First-principles data

[HSE06 + SOC] MgCd2S3 (Imm2), holes in the valence band: Seebeck coefficient (1e+18 cm⁻³ doping, 300 K) = 558 uV/K, Seebeck coefficient (1e+19 cm⁻³ doping, 300 K) = 364 uV/K, Seebeck coefficient (1e+20 cm⁻³ doping, 300 K) = 196 uV/K, Seebeck coefficient (1e+21 cm⁻³ doping, 300 K) = 82 uV/K
[r2SCAN + SOC] BiSc3S6 (P21/m), electron transport: Seebeck coefficient (1e+18 cm⁻³ doping, 300 K) = -551 uV/K, Seebeck coefficient (1e+19 cm⁻³ doping, 300 K) = -355 uV/K, Seebeck coefficient (1e+20 cm⁻³ doping, 300 K) = -177 uV/K, Seebeck coefficient (1e+21 cm⁻³ doping, 300 K) = -57 uV/K
[r2SCAN + SOC] AgBiP2S6 (P-1), holes in the valence band (remark: The undoped crystal's own electrons and holes change the coefficient by 10 μV/K or more up to 10¹⁸ per cm³ at 900 K, and the second set's often at heavier doping and lower temperature too. Those values hang on the gap, and on giving electrons and holes the same relaxation time. r2SCAN usually makes a gap too narrow. HSE06 gives these bands a gap of 1.56 eV): Seebeck coefficient (1e+18 cm⁻³ doping, 300 K) = 620 uV/K, Seebeck coefficient (1e+19 cm⁻³ doping, 300 K) = 422 uV/K, Seebeck coefficient (1e+20 cm⁻³ doping, 300 K) = 224 uV/K, Seebeck coefficient (1e+21 cm⁻³ doping, 300 K) = 53 uV/K
[HSE06 + SOC] AgTaWO6 (R3), holes in the valence band: Seebeck coefficient (1e+18 cm⁻³ doping, 300 K) = 759 uV/K, Seebeck coefficient (1e+19 cm⁻³ doping, 300 K) = 561 uV/K, Seebeck coefficient (1e+20 cm⁻³ doping, 300 K) = 363 uV/K, Seebeck coefficient (1e+21 cm⁻³ doping, 300 K) = 168 uV/K
[HSE06 + SOC] cadmium thiogallate (CdGa2S4), holes in the valence band: Seebeck coefficient (1e+18 cm⁻³ doping, 300 K) = 652 uV/K, Seebeck coefficient (1e+19 cm⁻³ doping, 300 K) = 454 uV/K, Seebeck coefficient (1e+20 cm⁻³ doping, 300 K) = 263 uV/K, Seebeck coefficient (1e+21 cm⁻³ doping, 300 K) = 106 uV/K
[HSE06 + SOC] KInTe2 (I4/mcm), electron transport: Seebeck coefficient (1e+18 cm⁻³ doping, 300 K) = -336 uV/K, Seebeck coefficient (1e+19 cm⁻³ doping, 300 K) = -156 uV/K, Seebeck coefficient (1e+20 cm⁻³ doping, 300 K) = -79 uV/K, Seebeck coefficient (1e+21 cm⁻³ doping, 300 K) = -44 uV/K
[HSE06 + SOC] Y4Al2O9 (P21/c), holes (remark: The holes are so heavy that they may hop rather than move in bands, which the calculation assumes): Seebeck coefficient (1e+18 cm⁻³ doping, 300 K) = 773 uV/K, Seebeck coefficient (1e+19 cm⁻³ doping, 300 K) = 575 uV/K, Seebeck coefficient (1e+20 cm⁻³ doping, 300 K) = 376 uV/K, Seebeck coefficient (1e+21 cm⁻³ doping, 300 K) = 180 uV/K
[r2SCAN + SOC] alpha-quartz-type BAsO4, holes in the valence band (remark: The holes are so heavy that they may hop rather than move in bands, which the calculation assumes): Seebeck coefficient (1e+18 cm⁻³ doping, 300 K) = 813 uV/K, Seebeck coefficient (1e+19 cm⁻³ doping, 300 K) = 615 uV/K, Seebeck coefficient (1e+20 cm⁻³ doping, 300 K) = 417 uV/K, Seebeck coefficient (1e+21 cm⁻³ doping, 300 K) = 220 uV/K
[r2SCAN + SOC] Ta2PtSe7 (C2/m), holes in the valence band (remark: The undoped crystal's own electrons and holes change the coefficient by 10 μV/K or more up to 10²⁰ per cm³ at 300 K, up to 10²¹ at 600 K and up to 10²¹ at 900 K, and the second set's often at heavier doping and lower temperature too. Those values, of which some even have their sign reversed, hang on the overlap, and on giving electrons and holes the same relaxation time. r2SCAN can close a real gap. HSE06 gives these bands no gap): Seebeck coefficient (1e+18 cm⁻³ doping, 300 K) = -8 uV/K, Seebeck coefficient (1e+19 cm⁻³ doping, 300 K) = -9 uV/K, Seebeck coefficient (1e+20 cm⁻³ doping, 300 K) = -11 uV/K, Seebeck coefficient (1e+21 cm⁻³ doping, 300 K) = 26 uV/K
[r2SCAN + SOC] PbPo (Fm-3m), holes in the valence band (remark: The undoped crystal's own electrons and holes change the coefficient by 10 μV/K or more up to 10¹⁹ per cm³ at 300 K, up to 10²⁰ at 600 K and up to 10²⁰ at 900 K, and the second set's often at heavier doping and lower temperature too. Those values hang on the overlap, and on giving electrons and holes the same relaxation time. r2SCAN can close a real gap. HSE06 gives these bands no gap): Seebeck coefficient (1e+18 cm⁻³ doping, 300 K) = 66 uV/K, Seebeck coefficient (1e+19 cm⁻³ doping, 300 K) = 89 uV/K, Seebeck coefficient (1e+20 cm⁻³ doping, 300 K) = 110 uV/K, Seebeck coefficient (1e+21 cm⁻³ doping, 300 K) = 32 uV/K
[HSE06 + SOC] PdSeO4 (C2/c), holes in the valence band: Seebeck coefficient (1e+18 cm⁻³ doping, 300 K) = 720 uV/K, Seebeck coefficient (1e+19 cm⁻³ doping, 300 K) = 522 uV/K, Seebeck coefficient (1e+20 cm⁻³ doping, 300 K) = 327 uV/K, Seebeck coefficient (1e+21 cm⁻³ doping, 300 K) = 152 uV/K
[HSE06 + SOC] 4H-AlN, electron transport: Seebeck coefficient (1e+18 cm⁻³ doping, 300 K) = -480 uV/K, Seebeck coefficient (1e+19 cm⁻³ doping, 300 K) = -285 uV/K, Seebeck coefficient (1e+20 cm⁻³ doping, 300 K) = -113 uV/K, Seebeck coefficient (1e+21 cm⁻³ doping, 300 K) = -34 uV/K